First-principles data

* C12H8N2O4 (P-1), at 1 GPa: HSE06+D3 longest N–neighbour distance in the first coordination sphere 1.338 Å, volume change -5.682 %
* SrCaN4 (C2), under an applied pressure of 4 GPa: r2SCAN meta-GGA longest N–neighbour distance in the first coordination sphere 1.234 Å, volume change -4.872 %
* C10H6Cl2N2S2 (P-1), under an applied pressure of 1 GPa: HSE06+D3 longest N–neighbour distance in the first coordination sphere 1.374 Å, volume change -7.571 %
* Si4H8N2S2 (C2/c), (100)-plane biaxial strain: -3%: r²SCAN+rVV10 longest N–neighbour distance in the first coordination sphere 1.469 Å, (100) out-of-plane strain 2.128 %
* HfZr2N (Cmc2_1), (010)-plane biaxial strain: -3%: r2SCAN meta-GGA longest N–neighbour distance in the first coordination sphere 2.343 Å, (010) out-of-plane strain 2.261 %
* C4H3BrN2 (P21/c), at 2 GPa: r²SCAN+D3(BJ) longest N–neighbour distance in the first coordination sphere 1.333 Å, volume change -10.92 %
* thiourea (Pmc2_1), under an applied pressure of 2 GPa: HSE06+D3 longest N–neighbour distance in the first coordination sphere 1.017 Å, volume change -13.05 %
* CrWN2 (Cm), (001)-plane biaxial strain: -1.5%: GGA-PBEsol longest N–neighbour distance in the first coordination sphere 2.117 Å, (001) out-of-plane strain 0.981 %
* C28H14Cl2N4 (P-1), (001)-plane biaxial strain: +2.25%: r²SCAN+D3(BJ) longest N–neighbour distance in the first coordination sphere 1.322 Å, (001) out-of-plane strain -1.943 %
* C19H15NO6S4 (P-1): rVV10 longest N–neighbour distance in the first coordination sphere 1.464 Å
* nitrogen (P-1), uniaxial strain ε = -1.5% along [010]: rev-vdW-DF2 longest N–neighbour distance in the first coordination sphere 1.111 Å, mean transverse strain ε_trans 0.517 %
* C4H5N3O2 (P1), uniaxial strain ε = +1.5% along [100]: HSE06+D3 longest N–neighbour distance in the first coordination sphere 1.450 Å
* C7H11NO4 (P2_1), under an applied pressure of 1 GPa: r²SCAN+D3(BJ) longest N–neighbour distance in the first coordination sphere 1.465 Å, volume change -4.839 %
* C6H22Br4N2Sn (P-1): r²SCAN+D3(BJ) longest N–neighbour distance in the first coordination sphere 1.036 Å
* C4H5NO4S (P-1): HSE06+D3 longest N–neighbour distance in the first coordination sphere 1.047 Å
* CrNi5C2N2 (Cm), under an applied pressure of 3 GPa: r2SCAN meta-GGA longest N–neighbour distance in the first coordination sphere 2.053 Å, volume change -1.196 %